Computed values

crystal & symmetry & system & method & remark & result \\
\hline
tetragonal HfO$_{7}$Pb$_{3}$Sn & I4mm & - & DFT-PBEsol & - & calculated band-gap energy 2.0 eV \\
defect chalcopyrite Ga$_{2}$S$_{4}$Zn & - & - & rev-vdW-DF2 & - & average volume per atom 21 Å3/atom \\
CoNiSeTe & - & 2D sheet & revPBE & doubtful: it includes the strain energy of another functional's geometry & ΔE$_{f}$ -0.2 eV atom⁻¹ \\
CsCl-type CaTl & Pm-3m & +3.38% shear strain between [001] and [110] & DFT-r2SCAN & - & lowest ω$_{opt}$(Γ) (< 0 if imaginary) 121.5 cm-1 \\
MnFePtNi & Pmmm & -2.4% biaxial strain in the (001) plane & MACE-MPA-0 (machine-learned potential) & - & average volume per atom 13 Å3/atom \\
monoclinic As$_{6}$SbSn$_{5}$ & Cm & on the lattice of Bi5SbAs6 & DFT-PBE & - & calculated band-gap energy 0.0 eV \\
hexagonal Al$_{2}$SSe & P$\bar{6}$m2 & - & PBEsol+D3(BJ) & - & average volume per atom 22 Å3/atom \\
Zr2Ta & P3m1 & - & EAM (force field) & without LO-TO splitting & maximum zone-center phonon frequency (no LO-TO splitting) 204 cm-1 \\